NbW₆ (No. 12), (001) plane strained biaxially by +3% by PW91 => theoretical energy gap 0.00 eV
TiMoN (P3m1) by SevenNet-l3i5 (machine-learned potential) => average volume per atom 12.0 A^3/atom